Calculated properties

r2SCAN+rVV10 gives In2SnO4 (P21/c) an atomic volume of 14.7 Å³ per atom.
r2SCAN+rVV10 predicts that the (1 0 0) PdCo4 surface (I4/m) has a γ_surf of 2.56 J/m2.
diffusion Monte Carlo on cohesion (with LDA's fixed nodes) gives Cs4SiBr3 (I-43m) a diffusion Monte Carlo cohesive energy of 3.09 eV/atom.
DFT (r2SCAN) predicts that the (1 3 2) V11MnN6 surface (Cm) has a γ_surf of 2.21 J/m2.